{"compound": "YScAl2N4", "space_group": "C2/m", "method": "DFT (PBEsol)", "transverse elastic wave velocity in the polycrystal [km/s]": 4.896, "Debye characteristic temperature from elastic data [K]": 738.4}
{"compound": "NaCd2GaSe3S", "space_group": "No. 8", "method": "PET-MAD-S 1.6 (machine-learned potential)", "transverse elastic wave velocity in the polycrystal [km/s]": 1.694, "Debye characteristic temperature from elastic data [K]": 189.7}
{"compound": "B7NP6", "space_group": "No. 146", "method": "DFT (PBEsol)", "transverse elastic wave velocity in the polycrystal [km/s]": 7.548, "Debye characteristic temperature from elastic data [K]": 1122}
{"compound": "Rb3Br2Cl", "space_group": "No. 63", "method": "DFT (PBEsol)", "transverse elastic wave velocity in the polycrystal [km/s]": 1.440, "Debye characteristic temperature from elastic data [K]": 141.9}
{"compound": "SrSe3", "space_group": "No. 7", "method": "DFT (r2SCAN)", "transverse elastic wave velocity in the polycrystal [km/s]": 1.661, "Debye characteristic temperature from elastic data [K]": 180.1}
{"compound": "Ti2CrN", "space_group": "No. 164", "method": "DFT (r2SCAN)", "transverse elastic wave velocity in the polycrystal [km/s]": 4.318, "Debye characteristic temperature from elastic data [K]": 606.5}
{"compound": "Hg4AsP7", "space_group": "No. 1", "method": "hybrid DFT (HSE06)", "transverse elastic wave velocity in the polycrystal [km/s]": 2.292, "Debye characteristic temperature from elastic data [K]": 264.9}
{"compound": "Ag2In2SeS3", "space_group": "No. 6", "method": "PET-OMat-S (machine-learned potential)", "transverse elastic wave velocity in the polycrystal [km/s]": 1.605, "Debye characteristic temperature from elastic data [K]": 179.7}